Computed values

Compound	Symmetry	Case	Method	Mean electron mass [m_e]
ZrHfPb2O6	P4mm	2/2 superlattice	GGA-PBE	0.31